Simulation summary

| crystal | space group | case | theory | remark | me* [m₀] | experimental value |
|---|---|---|---|---|---|---|
| mercury thallium aluminum chloride (Hg2TlAlCl4) | Cm | - | HSE | doubtful: the k-points may have missed a band edge, or a crossing of bands | 0.62 | - |
| monoclinic Ba2BiO6Ta | - | - | HSE | - | 0.49 | - |
| yttrium scandium gallium nitride (Y6ScGaN8) | P2/m | - | revTPSS | doubtful | 0.19 | - |
| GeHgO3 | R-3c | - | MN12-SX | doubtful: the k-mesh, or the interpolation on it, may be too coarse | 0.14 | - |
| AlB5N4P2 | R3 | (0001) plane strained biaxially by +1%, remaining dimensions unchanged | TASK | doubtful | 0.66 | - |
| O11Sc2Si4 | P-1 | - | DFT-LDA | - | 1.60 | - |
| Li3SbO4 (lithium orthoantimonate) | P-43n | - | DFT-LDA | - | 0.50 | - |
| Ga3Al3Sb2PAs3 | Cm | +3% uniaxial strain along [100] | GGA-PBEsol | - | 0.22 | - |
| Na2FeC5N6H4O3 | Pnnm | (001) plane strained biaxially by -3%, remaining dimensions unchanged | DFT-LDA | - | 8.21 | - |
| sodium indium bromide (NaIn2Br3) | C2/m | ordered C2 structure with 50% unlike-atom pairs | r²SCAN | - | 0.41 | - |
| BiN2PSr6 | Fm-3m | - | optB88-vdW | doubtful: the gap is so narrow that the bands may be inverted | 0.19 | - |
| Pb3STe2 | Immm | ε_biax = +3% in the (010) plane | GLLB-SC | doubtful | 0.19 | - |
| As2Bi4O3 | P-3m1 | - | mTASK | - | 0.14 | - |
| AlNaSe4Si | I-4 | in the NaAlSiS4 lattice | vdW-DF2 | - | 0.33 | - |
| Si (silicon) | C2/m | ε_biax = +2.4% in the (010) plane | HSE | - | 0.28 | unstrained Si (phase not stated): electron mass = 0.19 m_e (smallest effective mass) |
| Bi2S9Si3 | P63/m | - | TASK | - | 0.99 | - |
| Ag2HgSeSiTe3 | Cm | - | MVS | - | 0.17 | - |
| Pb2SeS3 | Pmc21 | - | r²SCAN | doubtful: the gap is so narrow that the bands may be inverted | 0.16 | - |
| Cd4Mg2SeTe5 | Cm | in the Hg4Mg2SeTe5 lattice | N12 | - | 0.10 | - |
| Mg5PbSSe5 | R3 | - | r²SCAN | - | 0.33 | - |
| CHCl3 (chloroform) | P63 | under 3 GPa | SCAN | - | 1.43 | - |
| H16Na2O12S | P-1 | - | HSE06+D3 | - | 0.52 | - |
| AgSnCl3 | P1 | - | WC | - | 1.04 | - |
| LaMnO6Sb | P312 | - | GGA-PBEsol | - | 1.12 | - |
| cyclohexasulfur (sulfur) | - | - | DFT-LDA | doubtful: it relaxed to a cell whose proportions differ from the given one's by over 8% | 0.49 | - |
| C26H34N4 | P-1 | under 2 GPa | GAM | - | 2.17 | - |
| C4H6I2N2Zn | Cmcm | under 8 GPa | MS1 | - | 1.06 | - |
| Bi2SSe2 | C2/m | under 0.5 GPa | rev-vdW-DF2 | - | 0.17 | - |
| hafnium titanium tin sulfide (HfTiSn2S8) | P3m1 | - | r2SCAN+D3(BJ) | doubtful | 1.17 | - |
| ordered AlAs0.25Sb0.75 | I-42m | - | optB88-vdW | - | 0.12 | - |
| Hf2GeSiO8 | I-4 | - | r²SCAN | - | 1.40 | - |
| HKNaP | P3m1 | uniaxial strain ∥ [11-20]: -1.5% | AM05 | - | 0.27 | - |